When C18H13BF2N2O3 (space group P-1) is calculated with r²SCAN+rVV10 shifted to the HSE06 gap, the refractive index at 589 nm (at 30° from b) is 1.67, the refractive index at 589 nm (at 36° from c) is 3.66 and the refractive index at 589 nm (at 49° from a) is 5.05.
We ran r²SCAN+rVV10 shifted to the HSE06 gap on triclinic Sb2S6O21 (space group P-1) and found that its refractive index at 589 nm (at 43° from c) is 1.75, its refractive index at 589 nm (at 42° from b) is 1.78 and its refractive index at 589 nm (at 52° from a) is 1.79.
We ran r²SCAN shifted to the HSE06 gap + SOC on monoclinic lithium yttrium iodide (space group C2) and found that its refractive index at 589 nm (nearly perpendicular to the ab plane) is 2.10, its refractive index at 589 nm (at 5° from a) is 2.11 and its refractive index at 589 nm (along b) is 2.11.
We ran r²SCAN shifted to the HSE06 gap on tetragonal ScKS4 (space group P4/nbm) and found that its refractive index at 589 nm (across c) is 2.83 and its refractive index at 589 nm (along c) is 2.28.
We ran r²SCAN+rVV10 shifted to the HSE06 gap on monoclinic Sc2CaSe4 (space group P2/m) and found that its refractive index at 589 nm (nearly perpendicular to the ab plane) is 2.70, its refractive index at 589 nm (along b) is 2.97 and its refractive index at 589 nm (at 6° from a) is 3.06.
We ran r²SCAN shifted to the HSE06 gap on Pd3(AsO4)2 (space group P-1) and found that its refractive index at 589 nm (at 40° from b) is 2.03, its refractive index at 589 nm (at 20° from c) is 2.19 and its refractive index at 589 nm (at 47° from a) is 2.41.
When rhombohedral Cr4Li3O8 (space group R-3m) is calculated with r²SCAN+U shifted to the HSE06 gap, the refractive index at 589 nm (across c) is 3.38 and the refractive index at 589 nm (along c) is 2.12.
We ran r²SCAN+rVV10 shifted to the HSE06 gap on rhombohedral NbCs3TeS3 (space group R3m) and found that its refractive index at 589 nm (across c) is 2.22 and its refractive index at 589 nm (along c) is 2.33.